Calculated properties

α-cristobalite SiO2(101) with a single-silanol density of 4.9 nm⁻², band of the O-H stretch of weakly hydrogen-bonded OH bonded to Si (the 2nd highest in wavenumber of 3 such; one mode per cell) at the reacting site after the step Hf-O-H* + ZrCl4 → Hf-O-ZrCl3* + HCl (earlier: HfCl4 binds at O-H and loses Cl as HCl, then H2O replaces the grafted group's Cl with OH, releasing HCl (three times)), computational cell 1.6 nm² in area by PBEsol (remark: such values missed their lab check in r2SCAN+rVV10; the product may have lower forms) → harmonic wavenumber 3538 cm-1
BN (space group F-43m), nearest-neighbor S_N–S_N pair, charge 0, atom: S with 4 B at 1.73 to 1.79 Å, part of the defect by PBEsol ΔSCF on r2SCAN geometries (remark: such values missed their lab check, which had only other elements) → core-level S 2p binding-energy shift (relative to S on N's site at charge +1) -0.91 eV
TiN (space group Fm-3m), (100) cleavage through a layer of substitutional V on Ti sites, 2.79 V/nm² (1 per 4 in-plane primitive cells), charge-neutral cell, cleaved between planes 2.12 Å apart, Ti and N in the outermost layer of both faces by r²SCAN → rigid separation energy (at a rigid opening of 2.2 Å) 3.379 J/m², rigid separation energy (rigidly separated, far apart) 3.669 J/m²
polar Pca2₁ ZrO2 containing Eu on 12.5% of cation sites together with compensating O-site vacancies on 3.12% of O sites, zero external stress, random alloy modelled by one Zr28Eu4O62 SQS by r2SCAN+rVV10 (remark: a more distorted form of the stress-free polar phase is lower) → effective coordination number of Eu 6.9, mean bond length of Eu 2.343 Å, effective coordination number of Zr 6.5, mean bond length of Zr 2.137 Å, effective coordination number of O 3.3, mean bond length of O 2.151 Å
Mo(C6H6)(CO)3* → Mo(cyclo[CCHCHCHCHCH])(CO)3* + H* on Mo(110) with 9.1 NH per nm² adsorbed beforehand, slab area 1.75 × 10⁻¹⁴ cm² per cell by harmonic transition-state theory on RPBE//rev-vdW-DF2 (remark: the layer rearranges into a lower form than its reference; the barrier may be too high, as the path starts above the reactants' lowest state; counts from the reactant's rearranged layer; the top may be too high, as its layer is in a higher form than the reactant's; may be too fast, as any rise to the separated fragments isn't counted) → log10 of the forward rate constant in s⁻¹ (200 °C) -2.4, log10 of the forward rate constant in s⁻¹ (300 °C) 0.4, log10 of the forward rate constant in s⁻¹ (400 °C) 2.4
GaAs (space group F-43m), Ga vacancy at the Ga core of the 60° perfect dislocation, Burgers vector 1/2⟨110⟩, line along ⟨110⟩, glide plane (111), core structure: glide set, with a 5/7 ring and a single period, one defect per 16.0 Å of line by r²SCAN (remark: this method missed its lab check in Si) → binding energy to the dislocation (positive if they attract, charge 0) 2.57 eV
interstitial H near the interface of SiO2 on the polar faces of Al0.25Ga0.75N, 1.5 Å into the amorphous SiO2 from interface 1, the metal face, (0001), of Al0.25Ga0.75N against SiO2, bonded to 1 O at charge +1, bonded to 1 Ga at charge -1, Fermi level at the VBM of Al0.25Ga0.75N, against H2 molecules by r²SCAN (remark: one site in one model; not checked against measurements) → formation energy (charge +1) -1.80 eV, formation energy (charge -1) 2.00 eV
ZrSiO4 (space group I41/amd), K on Si's site by r2SCAN with HSE06 band edges + a polaron self-interaction correction (remark: a charge may not be stable; the host's gap may be too narrow; the carriers probably lie mostly on the host's atoms) → transition level above valence band (-1/-2) 2.87 eV, transition level below conduction band (-1/-2) 3.58 eV, transition level above valence band (-2/-3) 3.00 eV, transition level below conduction band (-2/-3) 3.45 eV
monoclinic (P21/c) ZrO2 with Mg on 3.12% of the cation sites and Nb on 6.25% of the cation sites, stress-free, one quasi-random Zr29Nb2MgO64 cell by r²SCAN (remark: not checked against measurements) → energy relative to the polar Pca21 phase -48.2 meV per formula unit
gas-phase dissociative ionization e⁻ + Hf(OMe)4(PMe3) → Hf(OMe)3(PMe3)⁺ + OCH3 + 2 e⁻ by PBE0-D3(BJ)//ωB97X-D3(BJ) (remark: not checked against measurements) → thermochemical threshold energy at 0 K 8.66 eV
reaction H2* → 2 H* on Al-terminated Al3Ti(110) precovered with 8.6 I per nm², slab area 1.4 × 10⁻¹⁴ cm² per cell by RPBE//rev-vdW-DF2 (remark: not checked against measurements; the surface itself rearranges; the layer rearranges into a lower form than its reference; an adsorbed state may be short-lived; the layer has a lower arrangement that the search missed; the search may have missed a lower arrangement of the layer; may include a further rebuilding of the surface) → reaction energy (each species adsorbed separately) -0.23 eV
isolated Pt_ad on Cu(111) (biaxial tension, ε = 3%) by r2SCAN+rVV10 → distance to the nearest Cu atom (at its lowest site) 2.40 Å, height above the clean surface's outermost atom (at its lowest site) 1.78 Å, Bader charge (at its lowest site) -0.51 e, magnitude of its Hirshfeld spin moment (at its lowest site) 0.00 μB, energy in the hcp hollow less that in the fcc hollow 0.064 eV
RuCl4 adsorbed on Ru(0001) already carrying 4.9 C2H5 adsorbates per square nanometre, slab area 1.02 × 10⁻¹⁴ cm² per cell by rev-vdW-DF2 (remark: this method missed its lab check on clean surfaces; the layer rearranges into a higher form than its reference, and a lower one may exist; it may split as it lands; the layer has a lower arrangement that the search missed; the search may have missed a lower arrangement of the layer) → change in adsorption energy from the clean surface (positive if weaker) 1.87 eV
the gas-phase abstraction Ir(acac)(CO)2 + O → Ir(CH3C(O)CHC(CH2)O)(CO)2 + OH, acac: acetylacetonate by ωB97X-D3(BJ) → Hirshfeld charge on the Ir in the first product 0.09 e, O-H distance (new bond in the second product) 0.98 Å, O-H Mayer bond order (new bond in the second product) 0.99, Hirshfeld charge on the O in the second product -0.17 e
substitutional N on the Si site with added H near the HfO2/Si(001) interface, 8.2 Å inside the Si from interface 2, where its bottom (001) surface meets HfO2 by HSE06 (remark: one site in one model) → net spin moment (charge state +1) 1 μB, largest Hirshfeld spin of one atom, on Si (charge state +1) 0.44 μB
clean Ta(110) surface, surface Ta atom (bonded to 10 Ta, and to F of the adsorbate; 0.1 Å above the adsorbate-free surface's top heavy atom; one of 4 alike) beside reacted XeF2 (split into Xe (with no bond to the surface) and 2 × F (on Ta)), coverage 0.81 × 10¹⁴ cm⁻² by r2SCAN on r2SCAN+rVV10 geometries (remark: other products may be lower) → Bader charge of Ta (ground state) 0.07 e, Bader charge of Ta (with the core hole, counting its charge) -0.58 e, range of the initial-state Ta 4f7/2 shifts over the like atoms (highest less lowest) 0.17 eV
Si–N bond-breaking reaction between HF2⁻ and a cluster mimicking silicon nitride (SiF3-N(SiH3)2) under aqueous conditions, associative attack at 1 molar etchant, with 4 more water molecules included explicitly by PBE0-D3(BJ)/SMD//B3LYP-D4 (remark: this method missed its lab check) → Gibbs energy of the reactant complex relative to the separated reactants (25 °C) 28.3 kJ/mol, Gibbs energy of the first transition state relative to the separated reactants (Si-F forms, 25 °C) 31.6 kJ/mol, Gibbs energy of the first intermediate relative to the separated reactants (adduct, 25 °C) -20.5 kJ/mol, Gibbs energy of the second transition state relative to the separated reactants (Si-F forms and H transfer, 25 °C) 14.4 kJ/mol, Gibbs energy of the second intermediate relative to the separated reactants (adduct, 25 °C) -8.5 kJ/mol, Gibbs energy of the third transition state relative to the separated reactants (2 H transfers, 25 °C) 0.2 kJ/mol
single-atom Ni adsorbate on free-standing monolayer 2H-WS2 at −2% biaxial strain by dielectric-dependent range-separated hybrid r2SCAN (remark: a charge is only barely stable) → most stable charge with Fermi level in mid gap 0.00 e, highest stable charge 1 e, lowest stable charge -1 e
the gas-phase silylation Ta(N(CH3)2)5 + SiH2Cl2 → Ta(N(CH3)2)4(SiHCl2) + HN(CH3)2 by r2SCAN-D4//ωB97X-D3(BJ) (remark: not checked against measurements) → transition-state enthalpy at 298 K (relative to the separated reactants, singlet path, step 1 of 2) 56.0 kJ/mol
the reaction H2* → 2 H* on Ir(211) precovered with 2.2 hfac per nm², 1.82 nm² cell, hfac: hexafluoroacetylacetonate by optB88-vdW//rev-vdW-DF2 (remark: the same calculation in rev-vdW-DF2 missed its lab check on clean surfaces' barriers; the saddle is mainly another motion than the bond's breaking; the clean surface's value is doubtful; the clean surface's cell may differ in width) → energy of the transition state less that on the clean surface, both relative to the gas -0.27 eV
amorphous Ga-Zn oxide (Ga:Zn = 2:1), Zn atom (with a share of the trapped electrons; neighbours O at 1.98, 2.05 and 2.15 Å; nearest metal Zn at 2.45 Å; 4.13 Å from the defect) at interstitial H (charge -1; as a hydroxyl; nearest metals Zn at 2.3 Å, Ga at 2.4 Å, Ga at 2.5 Å, Zn at 2.6 Å and Ga at 3.3 Å) by r²SCAN (remark: a learned potential made the glass; it may ionize in a larger cell; metals trap two of the electrons) → gain of s electrons in the atom's sphere (relative to the same atom without the defect) 0.12
amorphous In-Ga oxide (In:Ga = 2:1), In atom (bonded to 5 O at 2.07 to 2.23 Å), defect-free, quenched sample 5 by HSE06 on r2SCAN geometries (remark: such values missed their lab check, which had only other elements; a learned potential made the glass; the sign means little, as η is near 1) → quadrupole coupling C_Q of ¹¹⁵In -207 MHz
symmetrically dimerized bare diamond(100)(2×1) surface, C atom (in C2H6ClSi; bonded to 3 H and Si; one of 2 alike) of reacted SiMe3Cl (split into C2H6ClSi (on C) and CH3 (on C)), coverage 0.99 × 10¹⁴ cm⁻² by PBEsol ΔSCF on r2SCAN+rVV10 geometries (remark: not checked against measurements; other products may be lower) → core-level C 1s binding-energy shift (relative to C bonded to 3 H and Si in gaseous SiMe3Cl) -0.74 eV
Si32P4O74 model of phosphosilicate glass with one phosphorus atom per eight silicon atoms, reaction Si-O + H2S → Si-SH + H-O of one molecule with one Si-O bond, at a typical Si–O–Si linkage of 158°, breaking bond 1.61 Å, target Si bonded to 4 O, leaving O to 2 Si by transition-state theory on r2SCAN+rVV10 (remark: not checked against measurements; the glass is a bond-switching model; may be several orders of magnitude too high; no tunnelling or back reaction) → log10 of the rate constant in s⁻¹ (once the molecule is beside the bond, 25 °C) -31.3, log10 of the rate per bond in s⁻¹ (in equilibrium with the gas at 1 bar, 25 °C) -36.1